interstitial H near the interface of amorphous Al2O3 on ZnO(11-20), 1.8 Å into the amorphous Al2O3 from interface 1, bonded to 1 O at charge +1, bonded to 1 Al at charge -1 by HISS (remark: one site in one model; shallow levels aren't counted) → stable charge state q for EF anywhere in the ZnO band gap 1 e